{"formula": "SiCP2", "sg": "P21", "xc": "r²SCAN", "density of states within about 0.4 eV of the Fermi level [states/eV per atom]": 0.227}
{"formula": "Zn2SrBa", "sg": "R3m", "xc": "PBEsol", "remark": "without LO-TO splitting", "highest zone-center phonon [cm⁻¹]": 159}
{"formula": "NbZr2Si2", "sg": "P4/mbm", "xc": "PBEsol+DMFT", "largest lasting moment of a d shell in the paramagnet [μB]": 0.110, "largest instantaneous moment of a d shell [μB]": 1.743, "mass enhancement of the quasiparticles": 1.053}
{"formula": "Si2CSn", "sg": "Ama2", "xc": "r²SCAN", "formation energy [eV per atom]": 0.48}
{"formula": "Al2Fe5C3", "sg": "R-3m", "xc": "r²SCAN", "magnetic moment [μB per atom]": 0.69}
{"formula": "Mo2Ta2CN3", "sg": "P3m1", "case": "under uniaxial strain of +1% in the [0001] direction, other dimensions fixed", "xc": "PBEsol", "density of states within about 0.2 eV of the Fermi level [states/eV per atom]": 0.321, "energy relative to the unstrained cell [meV/atom]": 2.518, "uniaxial stress, positive in tension [GPa]": 7.994}
{"formula": "ZrHf4S8Te2", "sg": "C2/m", "case": "external pressure of 0.5 GPa", "xc": "HSE06+D3(BJ)", "computed smallest direct gap [eV]": 0.497}
{"formula": "C8H6CrS4", "sg": "P-1", "xc": "rVV10", "remark": "without LO-TO splitting", "highest zone-center phonon [cm⁻¹]": 3164}
{"formula": "IrRb4O4", "sg": "C2/m", "xc": "r²SCAN", "remark": "doubtful", "electron effective mass [electron masses]": 4.07}
{"formula": "RuIrMnTi", "sg": "P-43m", "xc": "PET-OMat-S (machine-learned potential)", "transverse speed of sound in a polycrystal [km/s]": 2.792, "elastic Debye temperature [K]": 382.1}
{"formula": "Ga2In3P2As3", "sg": "Cm", "xc": "PBEsol", "lattice constant a [Å]": 13.66, "lattice constant b [Å]": 4.115, "lattice constant c [Å]": 10.10, "density [g/cm³]": 5.172, "mean distance to the nearest neighbour [Å]": 2.471, "β of the conventional cell [°]": 119.4}
{"formula": "PtPdMn4", "sg": "Amm2", "case": "lattice fixed to that of Mn4PdNi", "xc": "TASK", "magnetic moment [μB per atom]": 2.42}
{"formula": "InAl7As8", "sg": "P-3m1", "xc": "HSE06", "computed band gap [eV]": 0.00}
{"formula": "CuBaSi", "sg": "P63/mmc", "xc": "PBEsol", "elastic constant C33 [GPa]": 90.83, "elastic constant C44 [GPa]": 23.24, "Poisson's ratio (Hill average)": 0.321, "longitudinal speed of sound in a polycrystal [km/s]": 4.044, "transverse speed of sound in a polycrystal [km/s]": 2.075, "elastic Debye temperature [K]": 239.3}
{"formula": "Ba2TiGeO6", "sg": "P4/mmm", "xc": "HSE06", "computed smallest direct gap [eV]": 4.038, "median energy of the optical transitions [eV]": 10.25}
{"formula": "GaHg2AuTe4", "sg": "I-42m", "xc": "r²SCAN", "density [g/cm³]": 7.480, "mean distance to the nearest neighbour [Å]": 2.716, "lattice constant a [Å]": 6.393, "lattice constant c [Å]": 12.80, "mean distance from the Au site to its 4 nearest neighbours [Å]": 2.745}
{"formula": "Nb2O5", "sg": "Pmma", "case": "-1% biaxial strain in the (001) plane", "xc": "PBEsol", "electron effective mass [electron masses]": 0.52, "experiment": "Nb2O5 (α): electron mass = 4 m_e (oxygen-deficient, n-type, Seebeck effect)"}
{"formula": "Ti2CaBaO6", "sg": "Amm2", "case": "(010) in-plane biaxial strain of -3%", "xc": "r²SCAN", "volume [Å³ per atom]": 11.7}
{"formula": "Sc2MgSiS6", "sg": "R-3", "xc": "HSE06", "volume [Å³ per atom]": 19.4}
{"formula": "C2H5N3O3", "sg": "Cc", "xc": "r2SCAN+D3(BJ)", "formation energy [eV per atom]": -0.45}
{"formula": "RhMnAsO", "sg": "Pmmn", "case": "UUDD spin arrangement", "xc": "r²SCAN", "magnetic moment [μB per atom]": 0.00}
{"formula": "CrTi2Zr2N5", "sg": "Cm", "case": "parallel spins", "xc": "PBEsol", "volume [Å³ per atom]": 10.1}
{"formula": "Mo3Nb2Se10", "sg": "Cm", "case": "external pressure of 2 GPa", "xc": "rVV10", "volume [Å³ per atom]": 20.9}
{"formula": "BaSiO3", "sg": "P212121", "case": "+2.4% biaxial strain in the (001) plane", "xc": "LDA", "computed band gap [eV]": 4.40}